Calculated properties

Within DFT (PBEsol), GdScO3 (perovskite) (film orientation: (111), biaxial strain: -2%, SG: P21/c, axes: pseudocubic a ≤ b ≤ c, T: 0 K, single domain, constant strain) (remark: not checked against measurements) is found to have a mean static relative permittivity of 25.4, an out-of-plane static dielectric constant of 26.0, a static εr (E ∥ a) of 27.4, a static relative permittivity along the b axis of 24.5 and a static k value in the c direction of 24.5.
Within r2SCAN+rVV10, one In adatom at the triangular-microfaceted B step of the Rh(111) surface (remark: the slab's magnetism may be an artefact) is found to have an energy at the lower step edge relative to the terrace of -0.742 eV.